Sc$_{7}$Se$_{6}$S (space group R$\bar{3}$, no. 148), spin-orbit: if heavy
functional: isotropic Eliashberg theory in r²SCAN
isotropic Eliashberg T$_{c}$: 0.4 K

Li$_{2}$ZnSnS$_{4}$ (space group I$\bar{4}$, no. 82)
functional: r²SCAN+rVV10
formation energy per atom: -1.05 eV per atom

Y$_{4}$O$_{4}$S$_{3}$ (space group Amm2, no. 38)
functional: r2SCAN meta-GGA
crystallographic density D$_{x}$: 4.61 g/cm^3
E$_{hull}$ (compound itself excluded from the hull): 27 meV per atom
cohesion energy: 6.51 eV per atom

Mg3ZnSb8 (space group C222)
functional: HSE06 hybrid DFT
computed direct gap E$_{g}$^dir: 1.21 eV

Ca$_{2}$Y$_{6}$SbSe$_{7}$ (space group Fm$\bar{3}$m, no. 225)
functional: DFT (PBEsol)
formation energy per atom: -1.82 eV per atom

PbDyBi$_{3}$Si$_{3}$O$_{13}$ (space group P6$_{3}$, no. 173)
functional: r2SCAN meta-GGA
shear modulus G: 49 GPa
modulus of elasticity: 122 GPa

TaNb$_{6}$Cd$_{7}$ (space group Amm2, no. 38)
functional: r2SCAN meta-GGA
computed E$_{gap}$: 0.00 eV

YWB$_{4}$ (space group Pbam, no. 55), temperature: 300, mass of: B, mass: 24.0
functional: Boltzmann equation in r²SCAN, with B's mass set to 24
orientation-averaged phonon thermal conductivity at 300 K from the Boltzmann transport equation using r²SCAN and a modified mass for one element: 25.52 W/m-K
largest principal value of the r2SCAN BTE lattice thermal conductivity tensor at 300 K with the mass of one element artificially altered: 30.52 W/m-K
smallest principal component of the lattice thermal conductivity tensor at 300 K from the Boltzmann transport equation with r²SCAN and a modified mass for one element: 21.56 W/m-K
lattice thermal conductivity anisotropy κ$_{max}$/κ$_{min}$ at 300 K with one element's mass changed (BTE, r2SCAN): 1.42
orientationally averaged lattice thermal conductivity κ$_{l}$ at 300 K with monoisotopic elements and mass substitution on one species (Peierls–Boltzmann equation, r2SCAN): 26.82 W/m-K
mean relative phonon linewidth at 300 K (BTE, r2SCAN, one element's mass changed): 0.37 %

CrMoO$_{3}$ (space group R$\bar{3}$, no. 148)
functional: r²SCAN+U
largest site-resolved magnetic moment: 2.42 μB
J$_{s}$: 0.00 T
magnetic energy difference ΔE = E$_{other}$ − E$_{FM}$ (lowest-energy other order): -171 meV per magnetic atom

ThCr2Si2-type BaRu$_{2}$As$_{2}$ (space group I4/mmm, no. 139), (001) slab
functional: r2SCAN meta-GGA
surface energy σ: 0.69 J/m^2

germanium selenide (GeSe) (space group C2/m, no. 12)
functional: r2SCAN meta-GGA
computed E$_{P}$ at the smallest direct gap: 0.01 eV

lithium tetrafluoroborate (LiBF$_{4}$) (space group Cmcm, no. 63)
functional: r²SCAN+rVV10
static k value: 5.1

ZnSnN2 (space group Pmc21), (010) surface
functional: r2SCAN meta-GGA
surface energy σ: 0.99 J/m^2

Sc$_{4}$CO$_{3}$ (space group R$\bar{3}$m, no. 166)
functional: r2SCAN meta-GGA
atomic volume: 11.5 Å^3/atom

Ta$_{2}$V$_{4}$O$_{9}$ (space group Pbcn, no. 60)
functional: r²SCAN+U with independent particles and r²SCAN+U's gap, at long wavelengths
static birefringence Δn (IPA): 0.099
long-wavelength refractive index (IPA): 2.49

wurtzite BeO (space group P63mc)
functional: r2SCAN meta-GGA
computed direct gap E$_{g}$^dir: 8.55 eV
experimental value: band gap 10.6 eV

Sc3GaO (space group Pm-3m), (221) surface
functional: DFT (PBEsol)
surface energy σ: 1.60 J/m^2

LiSc$_{3}$Au$_{4}$ (space group Im$\bar{3}$m, no. 229)
functional: DFT (PBEsol)
shear modulus G: 33 GPa
modulus of elasticity: 89 GPa

CuAlS2 (space group P-42c), (211) surface
functional: r2SCAN meta-GGA
remark: may be polar
surface energy σ: 0.85 J/m^2

HfSe2 (space group R-3m), (0001) surface
functional: r²SCAN+rVV10
ionization potential (IP): 5.88 eV

ScAsSe$_{3}$ (space group P6$_{3}$/m, no. 176)
functional: r²SCAN+rVV10
formation energy per atom: -1.02 eV per atom

Cr3BeSiB4 (space group Imm2)
functional: DFT (PBEsol)
formation energy per atom: -0.46 eV per atom

Ca$_{4}$MgAl$_{10}$C$_{10}$ (space group P$\bar{3}$m1, no. 164)
functional: r2SCAN meta-GGA
total magnetic moment per atom: 0.00 μB/atom

MnPo$_{7}$O$_{16}$ (space group C2, no. 5)
functional: HSE06 hybrid DFT
computed direct gap E$_{g}$^dir: 2.46 eV